First-principles data

wurtzite AlN (P63mc), hafnium substitutional on aluminum (Hf_Al), charge 0, spin 1/2, about Cs symmetry, nucleus: Al with 4 N at 1.87 to 1.90 Å, 5.33 Å from the atom with the most spin, mean of 2 alike by PBEsol on HSE06 geometries → quadrupole coupling constant C_Q(²⁷Al) 2.07 MHz, atomic spin population (Voronoi partitioning) 0.009 electrons